DFT results

| Crystal | Case | Method | Remark | Result |
|---|---|---|---|---|
| CuAu-ordered Ga₀.₅Al₀.₅As | manganese in an interstitial position (Mnᵢ), ordered alloy | DD-RSH-CAM | a lower state may be missing; a less sure level; less sure for a partly filled d or f shell; this method missed its lab check | (+/2+) CTL above the VBM 1.64 eV; (+/2+) CTL below the CBM 0.37 eV |
| W substituting for Si at the coincidence interface of C54 TiSi2(001) with bcc Ta(110) | most stable site, one solute atom per 1.18 nm², matched at 6:15 surface cells, rotated by 10.7°, Ta strained by 1.6% and 0.2%, with a the shortest axis and c the longest | r2SCAN | an idealized interface, with no sites tried inside the Ta | solute-to-nearest-Si distance for the W solute 2.48 Å; solute-to-nearest-Ta distance for the W solute 2.72 Å; solute-to-nearest-Ti distance for the W solute 2.87 Å; net atomic charge of the W solute (Bader) -0.28 e; W solute Voronoi volume 15.5 Å^3 |
| association complex formed by Zr(CH₃)₂Cl₂ and Al(CH₃)₃ in the gas phase before they exchange ligands to yield Zr(CH₃)₃Cl and Al(CH₃)₂Cl | in the singlet electronic state | ωB97X-D3(BJ) | - | ΔS with respect to the free reactants at 298 K and 1 bar -216.7 J/(mol K); length of the additional Zr-Al bond between the two reactants 2.66 Å; Mayer bond order for the additional inter-reactant Zr-Al bond 0.27; length of the additional Zr-C bond between the two reactants 2.61 Å; Mayer bond order for the additional inter-reactant Zr-C bond 0.36; length of the additional C-Al bond between the two reactants 2.02 Å |
| gas-phase protolysis Cu(hfac)(cod) + HI → Cu(cod)I + Hhfac | Hhfac: hexafluoroacetylacetone (enol), cod: 1,5-cyclooctadiene, hfac: hexafluoroacetylacetonate | PBE0-D3(BJ)//ωB97X-D3(BJ) | the same calculation in ωB97M-V missed its lab check on transition metals' reaction enthalpies | ΔHr(T = 298 K) -17.6 kJ/mol |
| amorphous GaZnO_x (Ga/Zn = 1/5) | Zn atom (bonded to 4 O; 2.20 Å from the defect) at an O vacancy (charge +2; the missing O was bonded to 2 Ga and 1 Zn; nearest metals Ga at 1.9 Å, Zn at 2.2 Å, Zn at 3.3 Å, Zn at 3.5 Å and Zn at 3.5 Å) | LAK on r2SCAN geometries | such values missed their lab check; a learned potential made the glass; includes a lasting rearrangement of the glass | ⁶⁷Zn quadrupolar coupling constant C_Q 15.7 MHz |
| Co(0001) (clean) | band of the bend of NH bonded to C and two Co (mixed with the bend of CH bonded to two C; C-C stretch of CH bonded to two C; the 2nd highest in wavenumber of 3 such; one mode per cell) at the reacting site after the step aniline → NHPh* + H* (aniline dissociates at a bond to H), in-plane cell area of 0.8 nm² | r2SCAN+rVV10 | such values missed their lab check in r2SCAN+rVV10; the product may have lower forms | harmonic frequency 777 cm⁻¹ |
| bare, unpassivated (001) surface of the C54 polymorph of TiSi₂ | O atom (in C3CoO3; bonded to C, and to Ti of the surface; O-C 1.23 Å, O-surface Ti 2.11 Å) of reacted Co(CO)3(NO) (split into C3CoO3 (on Si and Ti), N (on Si and Ti) and O (on Si and Ti)), areal coverage of 0.64 per square nanometer | RPBE ΔSCF on r2SCAN+rVV10 geometries | its lab check passed, but had no case like this; the thin slab distorts; the surface is metastable, as it has a lower form; other products may be lower | O 1s core-level binding energy relative to EF (calibrated against one experimental peak) 531.87 eV |
| GaAs | magnesium-gallium pair (Mg_Ga–Ga_As), global-minimum configuration found for each charge state | DD-r2SCAN | - | acceptor ionization energy (-/0) 0.28 eV; pressure coefficient of ε(0/-1) − EV -8 meV/GPa; pressure coefficient of the (0/-1) transition level relative to the conduction band, as depth below the CBM 122 meV/GPa |